Y2Pd9Sn (P4/mmm); r2SCAN; optical dielectric constant (real part, 633 nm) 4.8; imaginary permittivity ε″ at 633 nm 23
Ba2Pd6SbAs (R-3m); r2SCAN; ρλ figure of merit along the worst transport axis 36.2 ×10⁻¹⁶ Ω m²
La6PSe2S3 (C2/m); r2SCAN+rVV10; mean Bader charge on lanthanum atoms 1.59 e; mean Bader charge on phosphorus atoms -1.88 e; mean Bader charge on selenium atoms -1.47 e; mean Bader charge on sulfur atoms -1.57 e
CrVO3 (C2); r2SCAN+U; hole effective mass at 12° from [101] 5.9 m_0; hole effective mass along the b axis 6.9 m_0; hole effective mass at 18° from [10−1] 9.0 m_0